{"compound": "double perovskite Ca2AlNbO6", "system": "V_Nb[0], 40-site supercell, all Δμ = 0 relative to the elemental phases", "method": "r2SCAN+rVV10", "remark": "doubtful: it includes the strain energy of another functional's geometry", "defect formation energy [eV]": 17.61}
{"compound": "F5 Ni1 Sc1", "space_group": "C2/c, No. 15", "system": "Ni_Sc[0], 28-site supercell, all Δμ = 0 relative to the elemental phases", "method": "r²SCAN", "remark": "not the ground state", "defect formation energy [eV]": 9.49}
{"compound": "Ga3 Mg1", "space_group": "Pm-3m, No. 221", "system": "V_Mg[0], in the gallium-rich limit, using a cell of 32 atoms", "method": "GGA-PBEsol", "defect formation energy [eV]": 0.10}
{"compound": "Ag4 Al3", "space_group": "Immm, No. 71", "system": "V_Ag[0] (next to 7 Ag and 5 Al), in the silver-rich limit, using a cell of 35 atoms", "method": "PET-OMat-S (machine-learned potential)", "defect formation energy [eV]": 0.71}
{"compound": "Mo1 Ta7", "space_group": "Pmmm, No. 47", "system": "V_Ta[0] (site 4 of 5), in the molybdenum-rich limit, using a cell of 32 atoms", "method": "HSE", "remark": "doubtful: it includes the strain energy of another functional's geometry", "defect formation energy [eV]": 3.87}
{"compound": "Au8 Pd3", "space_group": "C2/m, No. 12", "system": "Au_i[0], in the gold-rich limit, using a cell of 33 atoms", "method": "MACE-MPA-0 (machine-learned potential)", "defect formation energy [eV]": 3.60}
{"compound": "N4 V1 W3", "space_group": "Pmm2, No. 25", "system": "C_i[0], 32-site supercell, all Δμ = 0 relative to the elemental phases", "method": "r²SCAN", "remark": "doubtful", "defect formation energy [eV]": 3.67}
{"compound": "Hf1 S6 Se4 Sn4", "space_group": "P3m1, No. 156", "system": "V_S[0] (site 3 of 6), 45-site supercell, all Δμ = 0 relative to the elemental phases", "method": "rVV10", "defect formation energy [eV]": 1.30}
{"compound": "Hf3 N7 Zr4", "space_group": "C2/m, No. 12", "system": "C_i[0], 42-site supercell, all Δμ = 0 relative to the elemental phases", "method": "MACE-MPA-0 (machine-learned potential)", "defect formation energy [eV]": 3.58}
{"compound": "S3 Se1 Ta1 Tl3", "space_group": "R3m, No. 160", "system": "V_Tl[0], 32-site supercell, all Δμ = 0 relative to the elemental phases", "method": "r²SCAN", "defect formation energy [eV]": 2.08}
{"compound": "Cu1 Ni1 Si2 Y1", "space_group": "I-4m2, No. 119", "system": "V_Si[0], 25-site supercell, all Δμ = 0 relative to the elemental phases", "method": "HSE", "remark": "doubtful: it includes the strain energy of another functional's geometry", "defect formation energy [eV]": 2.79}
{"compound": "ordered Ta2.5Nb0.5Rh", "space_group": "P-4m2, No. 115", "system": "V_Ta[0] (site 1 of 2), 32-site supercell, all Δμ = 0 relative to the elemental phases", "method": "PET-OMAD-S (machine-learned potential)", "defect formation energy [eV]": 2.99}
{"compound": "Mg3Zn3S4Se2", "space_group": "Cm", "system": "neutral Zn vacancy (site 2 of 3), 36-atom cell, from the pure elements", "method": "mBEEF", "remark": "doubtful: it includes the strain energy of another functional's geometry", "defect formation energy [eV]": 3.88}
{"compound": "Au1 Mg1 Sc2", "space_group": "P4/mmm, No. 123", "system": "V_Sc[0], 32-site supercell, all Δμ = 0 relative to the elemental phases", "method": "r²SCAN", "defect formation energy [eV]": 1.52}
{"compound": "Mg1 Se2 Te1 Zn2", "space_group": "P3m1, No. 156", "system": "V_Te[0] (next to 4 Zn), 48-site supercell, all Δμ = 0 relative to the elemental phases", "method": "HSE", "defect formation energy [eV]": 3.13}
{"compound": "ordered Mg0.125Zn0.875O", "space_group": "C2/m, No. 12", "system": "V_O[0] (site 1 of 4), 48-site supercell, all Δμ = 0 relative to the elemental phases", "method": "GGA-PBEsol", "defect formation energy [eV]": 4.69}